DFT results

crystal; space group; functional; enthalpy of mixing ΔH_mix from the Cm end members Zn5S3Se2 and Mg5S3Se2 [meV atom⁻¹]
Mg4ZnS3Se2; Cm; BLYP; 6.920